[PET-OMat-S (machine-learned potential)] Ba2 P2 Pb1 in Cmc2_1: average volume per atom = 33.1 A^3/atom
[DFT-PBEsol] TaSiC2 in P3m1: average volume per atom = 12.2 A^3/atom